RPBE on rescaled rev-vdW-DF2 geometries predicts that Ir in place of one Co atom 3.8 Å below the Si-terminated CoSi2(111) surface (remark: the same calculation in rev-vdW-DF2 missed its lab check on pure metals; the thin clean slab is slightly more stable with its upper planes slid) has a substitution energy (Ir taken from solid Ir, Co returned to ferromagnetic solid Co) of 0.00 eV.

r²SCAN+rVV10 on rescaled rev-vdW-DF2 geometries gives Cu in place of one Ni atom 4.0 Å below the ferromagnetic Ni(111) surface (remark: the same calculation in rev-vdW-DF2 missed its lab check on pure metals) a substitution energy (Cu taken from solid Cu, Ni returned to ferromagnetic solid Ni) of 0.25 eV.

rev-vdW-DF2 gives substitutional F at the Ru site 4.3 Å below the Al-terminated RuAl(100) surface (fluorine relaxes away from the ideal site) (remark: this method missed its lab check on pure metals) a substitution energy (F taken from gaseous HF minus ½ H2, Ru returned to solid Ru) of 2.08 eV.

BEEF-vdW on rescaled rev-vdW-DF2 geometries gives In in place of one Pt atom 2.3 Å below the Pt(111) surface (remark: the same calculation in rev-vdW-DF2 missed its lab check on pure metals) a substitution energy (In taken from gaseous InH3 minus 3/2 H2, Pt returned to solid Pt) of -3.65 eV and a segregation energy (from the like site 4.6 Å deep, negative if this site is favored) of -0.24 eV.

RPBE on rescaled rev-vdW-DF2 geometries gives one Si atom in Ir(111) (substitutional site, top surface layer) (remark: the same calculation in rev-vdW-DF2 missed its lab check on pure metals) a substitution energy (Si taken from solid Si, Ir returned to solid Ir) of -0.97 eV and a segregation energy (from the like site 4.4 Å deep, negative if this site is favored) of -0.73 eV.

RPBE on rescaled rev-vdW-DF2 geometries gives the NiAl(110) slab with one Sb atom substituted at the Ni site 4.2 Å below its Al/Ni-terminated surface (remark: the same calculation in rev-vdW-DF2 missed its lab check on pure metals) a substitution energy (Sb taken from gaseous SbH3 minus 3/2 H2, Ni returned to ferromagnetic solid Ni) of 2.95 eV.

r²SCAN+rVV10 on rescaled rev-vdW-DF2 geometries gives Zn in place of one Al atom in the top plane of the Al/Ir-terminated IrAl(110) surface (remark: the same calculation in rev-vdW-DF2 missed its lab check on pure metals) a substitution energy (Zn taken from solid Zn, Al returned to solid Al) of 1.24 eV and a segregation energy (from the like site 4.4 Å deep, negative if this site is favored) of -0.15 eV.

BEEF-vdW on rescaled rev-vdW-DF2 geometries gives Ge in place of one Si atom 2.1 Å below the Ru/Si-terminated CsCl-type RuSi(110) surface (remark: the same calculation in rev-vdW-DF2 missed its lab check on pure metals) a substitution energy (Ge taken from solid Ge, Si returned to solid Si) of 1.05 eV and a segregation energy (from the like site 4.2 Å deep, negative if this site is favored) of 0.09 eV.